First-principles data

Calculations on monoclinic Hg₂P₃Cl (#15) with hybrid DFT (HSE06) yield an energy of formation of -0.27 eV/atom. Calculations on tetragonal cesium tellurate (#91) with DFT (r2SCAN) yield a net moment of 0.00 μB/atom. With r2SCAN+rVV10, we obtain for tetragonal Tl₂PtSiSe₄ (#140) a density of 7.66 g/cm³, an energy above competing phases of 38 meV/atom and a cohesive energy of 3.81 eV/atom. With r2SCAN+rVV10, we obtain for hexagonal RbBeAs (#194) a density of 3.89 g/cm³ and a cohesive energy of 3.09 eV/atom.